Relaxed structures from a DFT study of Cr on Ti's site in SrTiO3 (I4/mcm)

They can include metastable forms, forms that only their symmetry keeps from distorting, and reference structures, such as a clean host or a free molecule. Many lattices were held, and may come from another functional. Learned potentials proposed many of the starting structures, and made any amorphous part.

A supercell with the defect (1 Cr, 78 O, 26 Sr and 25 Ti atoms, charge +2), relaxed in r2SCAN:
130
Lattice="11.0356 -5.5178 0 8.2767 8.2767 3.913 -2.7588 2.759 11.7386" pbc="T T T"
O 8.281 -2.773 1.945
Sr 8.271 0.016 1.939
O 2.702 2.744 1.942
Sr 11.029 -2.746 1.952
O 5.497 -0.072 1.957
O 10.996 -0.056 1.968
Sr 2.761 -0.009 1.967
Sr 5.529 2.762 1.95
Ti 8.282 -2.769 3.835
O 9.594 -4.183 3.906
O 4.135 -1.428 3.942
O 6.9 -1.383 3.926
O 12.42 -1.362 3.944
Ti 5.52 -0.008 3.871
Ti 11.038 -0.003 3.878
O 4.083 1.321 3.887
O 9.599 1.342 3.905
O 15.09 1.308 3.9
O 1.318 1.393 3.902
O 6.843 1.386 3.895
O 12.338 1.415 3.896
Ti 13.827 2.712 3.886
Ti 2.773 2.76 3.879
Ti 8.281 2.753 3.883
O 4.141 4.078 3.931
O 6.894 4.146 3.936
O 12.434 4.2 3.944
Ti 5.555 5.522 3.873
Ti 11.088 5.459 3.89
O 6.839 6.93 3.871
O 9.421 6.947 3.924
O 9.652 -1.426 3.953
O 15.228 4.042 3.968
O 9.644 4.125 3.953
Sr 11.057 -2.77 5.822
Sr 2.748 -0.005 5.836
Sr 8.275 0.012 5.826
Sr 13.799 -0.02 5.845
Sr 16.583 2.731 5.838
Sr 5.518 2.753 5.836
Sr 8.259 5.526 5.841
O 8.229 -2.826 5.873
O 5.502 -0.004 5.881
O 11.004 0.012 5.891
O 2.741 2.695 5.876
O 8.241 2.707 5.876
Sr 11.025 2.739 5.858
O 13.734 2.697 5.878
O 5.492 5.532 5.867
Sr 13.782 5.508 5.871
O 10.961 5.573 5.867
O 8.25 8.218 5.867
Ti 8.279 -2.756 7.695
O 6.844 -1.452 7.839
O 9.579 -1.386 7.836
Ti 5.518 -0.007 7.783
Ti 11.037 0.002 7.795
Ti 2.764 2.755 7.788
Ti 8.27 2.767 7.785
Ti 13.799 2.761 7.785
O 1.322 4.083 7.808
O 4.082 4.142 7.812
O 6.835 4.089 7.813
O 12.346 4.096 7.796
O 15.114 4.15 7.789
O 9.593 4.15 7.812
Ti 5.518 5.516 7.786
Ti 11.019 5.521 7.792
Ti 8.28 8.277 7.752
O 1.377 1.325 7.863
O 6.892 1.326 7.863
O 12.402 1.329 7.914
O 4.144 1.374 7.887
O 9.652 1.385 7.858
O 15.161 1.384 7.85
O 6.889 6.852 7.857
O 9.65 6.911 7.882
Sr 2.742 -0.011 9.723
Sr 8.259 0.066 9.712
Sr 0.05 2.742 9.703
Sr 5.506 2.776 9.741
Sr 11.026 2.786 9.736
Sr 2.77 5.523 9.737
Sr 8.264 5.52 9.749
Sr 13.766 5.523 9.731
Sr 5.524 8.249 9.728
O 5.527 -0.117 9.814
O 10.953 -0.115 9.816
O 2.72 2.77 9.797
O 8.247 2.761 9.793
O 13.796 2.813 9.8
O 5.48 5.465 9.79
O 10.997 5.465 9.796
O 8.229 8.298 9.803
O 8.258 -2.725 9.902
Cr 8.339 -2.696 11.613
Ti 5.436 0.047 11.696
Ti 11.079 0.084 11.707
O 4.055 1.281 11.705
O 6.849 1.325 11.726
O 9.571 1.276 11.728
O 1.238 1.445 11.733
O 12.339 1.405 11.689
Ti 2.71 2.801 11.709
Ti 8.265 2.763 11.704
Ti 13.824 2.798 11.706
Ti 5.507 5.521 11.703
Ti 11.032 5.519 11.706
O 4.065 6.841 11.726
O 6.832 6.895 11.729
O 12.346 6.909 11.724
Ti 8.266 8.275 11.689
O 7.018 -1.523 11.805
O 9.589 -1.532 11.791
O 4.124 4.075 11.776
O 6.878 4.114 11.765
O 9.658 4.064 11.779
O 1.361 4.153 11.781
O 12.419 4.153 11.776
O 9.578 6.842 11.758
O 6.876 9.674 11.803
O 15.19 4.1 11.851
O 13.741 2.691 13.699
Sr 11.032 2.765 13.681
O 5.493 5.529 13.703
Sr 8.268 5.499 13.659
O 11.01 5.536 13.715
Sr 13.764 5.51 13.663
Sr 5.519 8.239 13.667
O 8.194 8.273 13.733
